{"formula": "tantalum diselenide", "sg": "P63/mmc, #194", "case": "layer: kind 1 of 2", "xc": "r2SCAN+rVV10", "exfoliation energy (E_exf) [meV Å⁻²]": 24.4, "energy of exfoliation [meV/atom]": 85, "density of states D(E_F) of the free-standing layer [per eV per atom]": 0.57, "work function W of the 2D sheet [eV]": 4.78, "layer thickness between outermost atomic planes [Å]": 3.26}
{"formula": "monoclinic hafnium oxide", "sg": "P21/c, #14", "case": "complex formed by a substitutional In impurity at the Hf site and a substitutional Si impurity at the Hf site (In_Hf–Si_Hf)", "xc": "PBE0", "remark": "the host may rearrange around In_Hf–Si_Hf(+1)", "pairing energy for In_Hf^0 + Si_Hf^1+ -> (In_Hf-Si_Hf)^1+ (positive = bound) [eV]": 0.64}
{"formula": "bixbyite indium oxide", "sg": "Ia-3, #206", "case": "substitutional H impurity at the O site (H_O)", "xc": "DD-RSH-CAM", "remark": "further charges may be stable", "transition level ε(1+/0) measured from the VBM [eV]": 3.67, "transition level ε(1+/0) measured down from the CBM [eV]": 0.03}
{"formula": "CaFe2Cl6", "sg": "C2/m", "xc": "HSE06", "computed monolayer bandgap E_g [eV]": 3.42}
{"formula": "zinc-blende gallium arsenide", "case": "Hf_i migration, q=+2, unpaired electrons: 2", "xc": "r2SCAN", "remark": "The search reached its limit of time before it had tried every likely hop, so a lower path is likelier than usual; If the spin changes on the way, to 0 unpaired electrons, the barrier in r2SCAN could be as low as 0.98 eV; If the spin changes on the way, to 0 unpaired electrons, the barrier in HSE06 could be as low as 1.01 eV", "E_m (3D) [eV]": 1.65}
{"formula": "Na3DyCl6", "sg": "P21/c, #14", "case": "interstitial H atom (H_i), growth conditions giving the lowest defect formation energy", "xc": "r2SCAN+rVV10 with HSE06 band edges", "formation energy in the +1 charge state with the Fermi level at the valence band maximum [eV]": -1.41, "formation energy in the 0 charge state with the Fermi level at the valence band maximum [eV]": 3.02, "formation energy in the -1 charge state with the Fermi level at the valence band maximum [eV]": 6.14}
{"formula": "half-Heusler hafnium nickel tin", "sg": "F-43m, #216", "case": "vacant Ni site (Va_Ni), growth conditions giving the lowest defect formation energy", "xc": "r2SCAN with HSE06 band edges", "formation energy in the 0 charge state with the Fermi level at the valence band maximum [eV]": 1.17}
{"formula": "Tl4Ta2S11(001)", "sg": "P-1, #2", "case": "Tl-terminated, with S beneath, from the bulk band edges", "xc": "HSE06", "electron affinity χ [eV]": 3.31}
{"formula": "molybdenum trioxide(010)", "sg": "Pc, #7", "case": "O-terminated, with half a plane of O and O beneath, from the bulk band edges", "xc": "HSE06", "electron affinity χ [eV]": 7.43, "observed": "MoO3 (Pnma): electron affinity = 6.4 eV"}
{"formula": "monoclinic zirconia", "case": "substitutional Ge impurity at the Zr site (Ge_Zr)", "xc": "PBE0", "metastable transition level ε(0/1-) measured from the VBM [eV]": 4.35, "metastable transition level ε(1-/2-) measured from the VBM [eV]": 3.84}
{"formula": "InSiSe3", "sg": "P-31m", "case": "As on Se's site", "xc": "HSE06", "transition level ε(3+/1+) measured from the VBM [eV]": 0.69, "transition level ε(3+/1+) measured down from the CBM [eV]": 0.94, "transition level ε(1+/1-) measured from the VBM [eV]": 0.86, "transition level ε(1+/1-) measured down from the CBM [eV]": 0.77}
{"formula": "TiTaGe2Sb2", "sg": "P4mm", "case": "(100) surface, ending in half a plane of TiGeSb over TaGeSb", "xc": "r2SCAN", "surface energy per unit area [J m-2]": 1.46}